DFT results

* Ta₃V₃Si₂Ge (P6̄): PBEsol+SOC computed band gap 0.00 eV
* Sc₂PAs(112̄0) slab (R3̄m), 3.8 Å thick film: SCAN+rVV10 computed band gap 1.04 eV
* Sb₂AsSe₂ (C2/m), ultrathin sheet, number of layers: 2: DFT (r2SCAN) computed band gap 0.64 eV
* Ir₃Rh₂(110) slab (I4/mmm), 3.8 Å thick film: r2SCAN+SOC computed band gap 0.00 eV
* silver phosphate (R3c): HSE12s computed band gap 2.32 eV
* Au2Cu2Sn3Bi (P3m1), (11-20) surface, 4.3 Å film: hybrid DFT (HSE06) computed band gap 0.00 eV
* Ta₄Cu₃ (P6/mmm): r2SCAN+SOC computed band gap 0.00 eV
* Sc₄ZnC₂Bi(112̄0) slab (P6̄m2), 6.7 Å thick film: hybrid DFT (HSE06) computed band gap 0.00 eV
* HfPdIn(101̄0) slab (P6̄2m), 19.7 Å thick film: HISS computed band gap 0.00 eV
* TaPd₂(100) slab (Immm), 5.7 Å thick film: DFT-PBEsol computed band gap 0.00 eV
* PtNi4Cu4 (I4/mmm), (100) surface, 3.8 Å film: hybrid DFT (HSE06) computed band gap 0.00 eV
* Cd₂Zn₃S₂Se₃(112̄0) slab (R3m), 8.0 Å thick film: r2SCAN+D4 computed band gap 2.21 eV